Computed values

Li5VP2O9 in I4/mcm, tetragonal | r2SCAN | largest atomic spin magnetic moment 1.889 Bohr magnetons
WMo2, (010) thin film, about 9 Å thick ({110} on the underlying cubic axes), with Re for the outermost Mo | PBEsol | mean nearest-neighbor separation 2.632 Å | geometric thickness (center to center of the outermost atoms) 6.636 Å | d_NN between a substituted site and the rest of the film 2.601 Å
NbO2(100) slab in C2/m, monoclinic, 18.5 Å film | LDA | electron work function 3.16 eV
HfTa2C3(001) slab in Cmcm, orthorhombic, 6.7 Å film | PBEsol | DOS within ~0.2 eV of E_F 0.232 states/eV per atom
AgTe3 in Im-3m | WC (remark: doubtful) | DOS within ~0.4 eV of E_F 0.452 states/eV per atom
TaWCSi in P-1, triclinic, under +1.2% of biaxial strain in the (001) plane (on the ordered crystal's own axes) | PBEsol | DOS within ~0.4 eV of E_F 0.411 states/eV per atom
HfTiO4 in C2/m | MACE-MPA-0+D3(BJ) (machine-learned potential) | V/N 12.9 A^3/atom
beta-ZrSi in Cmcm, (001) surface, 13.1 Å film | PBEsol | DOS within ~0.2 eV of E_F 0.346 states/eV per atom
Mo2CoNi in Pmmm, (110) surface, 6.5 Å film | PBE | electron work function 4.93 eV
ordered Ga0.5Al0.5Sb in Pm, monoclinic | r2SCAN | lattice parameter a 7.538 Å | lattice parameter b 4.359 Å | c-axis lattice parameter 10.66 Å
RuPd2NiGe2 in P-4m2, tetragonal | LDA (remark: doubtful: it includes the strain energy of another functional's geometry) | formation energy -0.26 eV atom⁻¹
HfPtSe4 in C2/m, monoclinic, 2D slab, 1 layer | HSE06@PBE | conduction band minimum below the vacuum level 4.32 eV
AlVC2 in P63mc | PBEsol (remark: doubtful) | ε_∞ (isotropic average) 18.46
scheelite-type PbMoO4 | PBE | calculated energy band gap 2.83 eV
nickeline (NiAs) in P63/mmc, (11-20) surface, 7.3 Å film | SevenNet-0 (machine-learned potential) | surface energy σ 0.73 J/m²
1T-SnSSe, 2D slab, 2 layers | RPBE+D3 (remark: doubtful) | E_vac − E_VBM 5.76 eV
LiGaS2 in R3m, Hg substituting for Li, 1 in 7 | PBE | lattice parameter a 3.924 Å | c-axis lattice parameter 19.45 Å | mean distance between the dopant and its 4 nearest neighbours 2.588 Å | per-atom volume change ΔV/V_0 3.859 %
TaWN2(100) slab in Pmn21, orthorhombic, 4.6 Å film | PBEsol | electron work function 3.62 eV
ScInGaN3 in Imm2, neutral N interstitial, under -2.4% of biaxial strain in the (001) plane ({001} on the underlying tetragonal axes), 30-atom cell | PBEsol | net spin magnetic moment per cell 1 Bohr magnetons | largest atomic spin magnetic moment 0.233 Bohr magnetons
RuFe2Ni in P4/mmm, tetragonal | MACE-MPA-0 (machine-learned potential) | V/N 12.3 A^3/atom
Ga2AlAs3(010) slab in Imm2, orthorhombic, 6.0 Å film | SevenNet-0 (machine-learned potential) | surface energy σ 0.54 J/m²
CrSi(001) slab in P213, cubic, 6.8 Å film | PBE (remark: doubtful: it includes the strain energy of another functional's geometry) | surface energy σ 2.18 J/m²
ordered Cd0.4Zn0.6S0.6Se0.4(11-20) slab in R3m, rhombohedral, 3.9 Å film | PBE | E_vac − E_VBM 5.93 eV
BaAg2SnS4 in I222, (001) surface, 4.2 Å film | HSE06@PBE | calculated minimum direct band gap 3.054 eV
ScLaBiFeO6 in R3, neutral F interstitial, 30-atom cell, from the pure elements | PBEsol (remark: not the ground state) | formation energy -1.67 eV
ordered Sn1.5Ge1.5H, 2D slab | HSE06 | calculated energy band gap 0.00 eV
In5GaAs3Sb3 in Pm, monoclinic, neutral As on the Sb site (site 1 of 3), 24-atom cell, from the pure elements | MACE-MPA-0 (machine-learned potential) | formation energy -0.24 eV
Bi2Te3 in R-3m, sheet, 2 layers | PBE+D3(BJ) | mean nearest-neighbor separation 3.098 Å | geometric thickness (center to center of the outermost atoms) 17.72 Å | average layer spacing d_avg 10.17 Å
Ta2PdSe6 in C2/m, monoclinic, 2D slab, 2 layers | optB88-vdW | electron work function 5.15 eV
Hf2TiCN2 in Imm2, orthorhombic, neutral Hf on the Ti site, 30-atom cell | r2SCAN | DOS within ~0.4 eV of E_F 0.279 states/eV per atom
ordered Ge1.5Si1.5C in P3m1, trigonal, Al-on-Si substitution (site 2 of 3), 1 in 12 | PBEsol | DOS within ~0.4 eV of E_F 0.216 states/eV per atom
ordered MgSn0.5Si0.5N2 in I-4, tetragonal, Al-on-Si substitution, 1 in 4 | PBEsol | calculated largest gap near E_F 2.059 eV | calculated E_LUMO − E_HOMO 0.000 eV